Crystal & Case & Theory & Remark & Result \\
\hline
a-InGaZnO (In:Ga:Zn = 3:2:1) & metal with a share of the trapped electrons at interstitial H (charge -1; with two electrons trapped on metals) & r²SCAN & such values missed their lab check; a learned potential made the glass; most sites may ionize in a larger cell; some sites aren't minima in HSE06; some sites include a lasting rearrangement of the glass; most sites are probably less stable than at charge +1 & mean absolute ⁷¹Ga NQCC (C_Q) across 5 sites where that atom is Ga 18.5 MHz; lower end of the range of unsigned ⁷¹Ga quadrupole couplings C_Q at 5 such gallium sites 8.6 MHz; absolute ⁷¹Ga C_Q (highest of 5 sites where that metal is Ga) 23.9 MHz; site-to-site variation (1σ) in the magnitude of the ⁷¹Ga nuclear quadrupole coupling constant C_Q among 5 gallium sites 6.1 MHz \\
Ga$_{2}$O$_{3}$ (amorphous) & metal with a share of the trapped electrons at an O vacancy (charge 0) & LAK on r2SCAN geometries & such values missed their lab check; a learned potential made the glass; some sites include a lasting rearrangement of the glass & mean absolute ⁷¹Ga NQCC (C_Q) across 62 sites where that atom is Ga 23.1 MHz; lower end of the range of unsigned ⁷¹Ga quadrupole couplings C_Q at 62 such gallium sites 5.1 MHz; absolute ⁷¹Ga C_Q (highest of 62 sites where that metal is Ga) 36.4 MHz; site-to-site variation (1σ) in the magnitude of the ⁷¹Ga nuclear quadrupole coupling constant C_Q among 62 gallium sites 6.6 MHz; ⁷¹Ga mean absolute C_Q over 41 sites bonded to 3 O 24.7 MHz; ⁷¹Ga mean absolute C_Q over 19 sites bonded to 4 O 21.0 MHz \\
a-InGaZnO (In:Ga:Zn = 2:3:1) & nearest metal to an H on metal at interstitial H (charge -1) & r²SCAN & such values missed their lab check; a learned potential made the glass; most sites include a lasting rearrangement of the glass; most sites probably have a lower form & mean absolute ⁷¹Ga NQCC (C_Q) across 15 sites where that atom is Ga 19.6 MHz; lower end of the range of unsigned ⁷¹Ga quadrupole couplings C_Q at 15 such gallium sites 10.0 MHz; absolute ⁷¹Ga C_Q (highest of 15 sites where that metal is Ga) 35.5 MHz; site-to-site variation (1σ) in the magnitude of the ⁷¹Ga nuclear quadrupole coupling constant C_Q among 15 gallium sites 8.0 MHz; mean magnitude of the ⁷¹Ga quadrupole coupling constant C_Q over the 7 sites bonded to 3 O and 1 H 21.5 MHz; mean magnitude of the ⁷¹Ga quadrupole coupling constant C_Q over the 6 sites bonded to 4 O and 1 H 16.7 MHz \\
amorphous gallium-zinc oxide (5:1 Ga:Zn) & metal with a share of the trapped electrons at interstitial H (charge -1; with two electrons trapped on metals) & HSE06 on r2SCAN geometries & such values missed their lab check; a learned potential made the glass; some sites may ionize in a larger cell; some sites aren't minima in HSE06; most sites include a lasting rearrangement of the glass & mean absolute ⁷¹Ga NQCC (C_Q) across 57 sites where that atom is Ga 28.3 MHz; lower end of the range of unsigned ⁷¹Ga quadrupole couplings C_Q at 57 such gallium sites 16.0 MHz; absolute ⁷¹Ga C_Q (highest of 57 sites where that metal is Ga) 43.2 MHz; site-to-site variation (1σ) in the magnitude of the ⁷¹Ga nuclear quadrupole coupling constant C_Q among 57 gallium sites 5.9 MHz; ⁷¹Ga mean absolute C_Q over 49 sites bonded to 3 O 28.2 MHz; ⁷¹Ga mean absolute C_Q over 8 sites bonded to 4 O 28.8 MHz \\
amorphous indium-gallium oxide (1:2 In:Ga) & nearest metal to an H on metal at an O vacancy holding one H (charge +1) & r²SCAN & such values missed their lab check; a learned potential made the glass; some sites aren't minima in HSE06; some sites include a lasting rearrangement of the glass & mean absolute ⁷¹Ga NQCC (C_Q) across 21 sites where that atom is Ga 22.5 MHz; lower end of the range of unsigned ⁷¹Ga quadrupole couplings C_Q at 21 such gallium sites 6.1 MHz; absolute ⁷¹Ga C_Q (highest of 21 sites where that metal is Ga) 45.6 MHz; site-to-site variation (1σ) in the magnitude of the ⁷¹Ga nuclear quadrupole coupling constant C_Q among 21 gallium sites 10.3 MHz; mean magnitude of the ⁷¹Ga quadrupole coupling constant C_Q over the 13 sites bonded to 3 O and 1 H 22.4 MHz; mean magnitude of the ⁷¹Ga quadrupole coupling constant C_Q over the 8 sites bonded to 4 O and 1 H 22.7 MHz \\
a-InGaZnO (In:Ga:Zn = 1:3:6) & nearest metal to an H on metal at interstitial H (charge -1) & LAK on r2SCAN geometries & such values missed their lab check; a learned potential made the glass; some sites include a lasting rearrangement of the glass; most sites probably have a lower form & mean absolute ⁷¹Ga NQCC (C_Q) across 8 sites where that atom is Ga 19.1 MHz; lower end of the range of unsigned ⁷¹Ga quadrupole couplings C_Q at 8 such gallium sites 12.9 MHz; absolute ⁷¹Ga C_Q (highest of 8 sites where that metal is Ga) 23.5 MHz; site-to-site variation (1σ) in the magnitude of the ⁷¹Ga nuclear quadrupole coupling constant C_Q among 8 gallium sites 4.3 MHz \\
a-InGaZnO (In:Ga:Zn = 1:1:4) & metal with a share of the trapped electrons at an O vacancy holding one H (charge -1; with two electrons trapped on metals) & HSE06 on r2SCAN geometries & such values missed their lab check; a learned potential made the glass; some sites may ionize in a larger cell; some sites include a lasting rearrangement of the glass; most sites are probably less stable than at charge +1 & mean absolute ⁷¹Ga NQCC (C_Q) across 7 sites where that atom is Ga 23.2 MHz; lower end of the range of unsigned ⁷¹Ga quadrupole couplings C_Q at 7 such gallium sites 18.1 MHz; absolute ⁷¹Ga C_Q (highest of 7 sites where that metal is Ga) 31.0 MHz; site-to-site variation (1σ) in the magnitude of the ⁷¹Ga nuclear quadrupole coupling constant C_Q among 7 gallium sites 4.7 MHz \\